Cu$_2$GeTe$_3$ [P1], neutral antisite tellurium on the germanium sublattice ($\mathrm{Te_{Ge}}$) (site 3 of 4), 24-atom cell, from the pure elements by PBEsol → formation energy E$_f$ 1.04 eV
B3 ZnO, substitutional arsenic on the zinc site ($\mathrm{As_{Zn}}$), 1 in 16 by r2SCAN+rVV10 (remark: doubtful: it includes the strain energy of another functional's geometry) → ΔE$_{sub}$ 3.76 eV
Ir$_3$Zn [I4/mmm], substitutional silver on the zinc site ($\mathrm{Ag_{Zn}}$), 1 in 8 by r2SCAN+SOC → ΔE$_{sub}$ 1.81 eV
bct Sn [I4/mmm], (0 0 1) face, 6.7 Å film by PBEsol (remark: doubtful) → work function 4.01 eV [observed: Sn (I41/amd): work function 4.39 eV (approximate, photoelectric threshold)]
SrSnS$_2$ [P2$_1$/m], (0 1 0) face, 4.1 Å film by GW (G0W0 from r2SCAN) → computed electronic band gap 3.86 eV
ordered Hf$_{0.6}$Ti$_{0.4}$S$_2$ [C2/m], two-dimensional (2D) nanosheet, 1 layer by r²SCAN → electron affinity 5.67 eV
Hf$_3$TaNi$_2$ [Fmm2], (1 1 0) face, 6.6 Å film by PBEsol → computed electronic band gap 0.00 eV
MoCu$_2$Ru$_2$Ni$_3$ [Pmm2] by PBEsol → cell volume per atom 12.1 A^3/atom
Y$_2$ScGe$_2$ [P4/mbm], (1 0 0) face, 3.6 Å film by r2SCAN+SOC (remark: doubtful: it includes the strain energy of another functional's geometry) → γ$_{surf}$ 1.61 J/m^2
V2SiN2S2 [P-6m2], (11-20) surface, 7.5 Å film by LDA → ionization energy 5.65 eV
CaLaCo$_4$P$_4$ [P4/mmm], (1 0 1) face, 3.5 Å film by vdW-DF-C09 (remark: doubtful: it includes the strain energy of another functional's geometry) → γ$_{surf}$ 1.83 J/m^2
HgP$_2$ [P4$_3$2$_1$2] by r2SCAN+SOC (remark: doubtful: it includes the strain energy of another functional's geometry) → formation energy -0.04 eV per atom